Simulation summary

Task: estimate the RPBE at r²SCAN's lattice result for Bi on Si's site next to S on Si's site in diamond cubic Si [Fd-3m] (charge 0, Cs but nearly C3v symmetry).
Answer: ⟨d(S–Si)⟩ (defect S, 3 neighbors, 64-site cell, 1 k-point) 2.326 Å